Calculations on a free-standing 2D crystal of YFBr$_{2}$ (Immm) (layer number N = 1) with rev-vdW-DF2 yield an ionization energy of 7.56 eV.
With DFT (r2SCAN), we obtain for Rb$_{2}$MgMnF$_{6}$ (P4/mmm) (remark: not the ground state) a lattice constant a of 5.851 Å, a lattice constant c of 4.149 Å, a density of 4.257 g/cm³, a mean distance to the nearest neighbour of 2.206 Å and a mean distance from Rb to its 12 nearest neighbours of 2.929 Å.
Calculations on the neutral point defect V$_{In}$ in Rh$_{2}$PtIn (I4/mmm) (vs. pure elements, 32 atoms/cell) with PET-MAD-S 1.6 (machine-learned potential) yield a formation energy of 3.08 eV.
With N12-SX, we obtain for a (010) slab of Ti$_{2}$N$_{2}$O (Cmc2$_{1}$) (12.0 Å thick film) an ionization energy of 5.35 eV.
Calculations on MoRu$_{2}$Ni$_{2}$ (I4mm) with DFT (PBEsol) yield an elastic constant C33 of 363.1 GPa, an elastic constant C44 of 181.9 GPa, a Poisson's ratio (Hill average) of 0.310, a longitudinal speed of sound in a polycrystal of 6.354 km/s, a transverse speed of sound in a polycrystal of 3.331 km/s and an elastic Debye temperature of 476.9 K.
Calculations on a (100) slab of Zr$_{2}$VN$_{2}$ (C2/m) (9.0 Å thick film) with hybrid DFT (HSE06) (remark: doubtful: this k-mesh is coarse for a metal) yield a work function of 3.85 eV.
Calculations on the neutral point defect In$_{Sb}$ (site 4 of 4) in In$_{5}$AlAs$_{2}$Sb$_{4}$ (Pmm2) (vs. pure elements, 24 atoms/cell) with hybrid DFT (HSE06) (remark: doubtful: it includes the strain energy of another functional's geometry) yield a formation energy of -0.01 eV.
With r²SCAN+D3(BJ), we obtain for a sheet of ScSiTe3 (P-31m) (2 layers) an electron affinity of 4.75 eV.
With rVV10, we obtain for the neutral point defect v$_{Te}$ (site 2 of 4) in HfZr$_{2}$VTe$_{8}$ (P2/m) (vs. pure elements, 24 atoms/cell) a formation energy of 2.75 eV.
Calculations on a (110) slab of LaPd$_{2}$GeSb (P4/nmm) (6.7 Å thick film) with DFT (r2SCAN) yield a density of states within about 0.2 eV of the Fermi level of 0.739 states/eV per atom.
Calculations on Mg$_{2}$ZnGa$_{9}$ (P4/mmm) with DFT (PBEsol) yield a density of states within about 0.4 eV of the Fermi level of 0.354 states/eV per atom.
With DFT (PBEsol), we obtain for the point defect I$_{Te}$ in AgAl$_{3}$As$_{2}$Te$_{2}$ (P$\bar{4}$m2) (sublattice concentration 1/8) (remark: doubtful) a substitution energy of 0.76 eV.
With HSE12s, we obtain for the (100) surface of SrCaSb (I4/mmm) (4.8 Å film) an electron affinity of 2.05 eV.
Calculations on TaW2Mo4 (I4mm) with r²SCAN+D3(BJ) (remark: doubtful: it includes the strain energy of another functional's geometry) yield a formation energy of -0.08 eV/atom.
Calculations on LaIrGe$_{2}$ (Cmcm) with GAM yield a calculated band gap of 0.00 eV.
With MACE-MPA-0 (machine-learned potential), we obtain for the neutral point defect V$_{Ag}$ (next to 4 Ag and 6 Al) in YAg$_{5}$Al$_{7}$ (C2) (vs. pure elements, 26 atoms/cell) a formation energy of 0.69 eV.
With r²SCAN+rVV10, we obtain for the point defect Co$_{Mg}$ in trirutile-type MgTa$_{2}$O$_{6}$ (sublattice concentration 1/4) a substitution energy of 3.97 eV.
With OFR2, we obtain for the neutral point defect O$_{i}$ in WMo$_{14}$Al (P4/mmm) (vs. pure elements, 32 atoms/cell) (remark: doubtful: it includes the strain energy of another functional's geometry) a formation energy of -1.86 eV.
Calculations on a (110) slab of ZrTiPdIn (P4mm) (12.8 Å thick film) with hybrid DFT (HSE06) yield a density of states within about 0.2 eV of the Fermi level of 0.604 states/eV per atom.
Calculations on a (001) slab of In$_{4}$GaTe$_{5}$ (Immm) (10.8 Å thick film) with hybrid DFT (HSE06) (remark: doubtful: it includes the strain energy of another functional's geometry) yield a surface energy of 0.29 J/m2.
With hybrid DFT (HSE06), we obtain for Co substituting for Ir in IrNiCu2Al4 (Cmm2) (1 in 4) a substitution energy of 1.85 eV.
With r²SCAN+rVV10, we obtain for a free-standing 2D crystal of SiTe (P$\bar{3}$m1) (2-layer) a cleavage energy of 0.30 J/m2.
Calculations on ZrTiCu (P4/nmm) with MACE-MPA-0 (machine-learned potential) yield a formation energy of -0.11 eV/atom.
Calculations on a neutral Al vacancy (site 2 of 6) in Al6P2As3Sb (Pmm2) (24-atom cell, from the pure elements) with hybrid DFT (HSE06) (remark: doubtful: it includes the strain energy of another functional's geometry) yield a formation energy of 5.30 eV.
Calculations on a (110) slab of B3 LiCl (11.5 Å thick film) with DFT (PBEsol) yield an electron affinity of 1.72 eV.
With hybrid DFT (HSE06), we obtain for the neutral point defect N$_{P}$ in Al$_{5}$NP$_{4}$ (I$\bar{4}$) (vs. pure elements, 30 atoms/cell) a formation energy of -0.05 eV.
With DFT (r2SCAN), we obtain for the point defect Al$_{Si}$ (site 3 of 3) in Si$_{5}$GeSn$_{4}$ (I$\bar{4}$m2) (sublattice concentration 1/15) a substitution energy of 0.15 eV.
With r²SCAN-L, we obtain for a neutral Si vacancy in YNi3Si2 (P63/mmc) (36-atom cell) a density of states within about 0.4 eV of the Fermi level of 0.617 states/eV per atom.
With DFT (PBEsol), we obtain for BaRuRhP$_{2}$ (I$\bar{4}$m2) a volume of 19.3 Å³/atom.
Calculations on the point defect S$_{Br}$ in BeCu$_{2}$Br$_{4}$ (I$\bar{4}$2m) (sublattice concentration 1/20) with DFT (PBEsol) yield a substitution energy of 0.85 eV.
With r²SCAN+D3(BJ), we obtain for the point defect Si$_{Se}$ (site 2 of 2) in γ-GaSe (R3m) (sublattice concentration 1/14) a lattice constant a of 3.787 Å, a lattice constant c of 23.54 Å, a mean distance from the doped site to its 3 nearest neighbours of 2.346 Å and a change in volume per atom of -0.635 %.
Calculations on RuNiCuAl2 (I4mm) with DFT (PBEsol) yield a density of states within about 0.2 eV of the Fermi level of 0.443 states/eV per atom.